DFT results

Formula & Case & Theory & Remark & Magnitude of the electrostatic potential step across a lone α-In2Se3-type Ga2Se3 layer on this lattice [V] & Change in the electrostatic potential rise from the vacuum below to the vacuum above [mV] & Switchable 2D polarisation (half the magnitude of the change in vertical dipole per unit area) [pC/m] & Interlayer binding energy (in AbBcA BaAcB stacking) [meV/Å²] \\
\hline
a bilayer of α-In2Se3-type Ga2Se3 (fourfold side down) sliding from AbBcA BaAcB to AbBcA CbBaC stacking & sites lettered from the bottom, anions in capitals & r2SCAN+rVV10 & not checked against measurements & 1.285 & -47.0 & 0.208 & 16.21 \\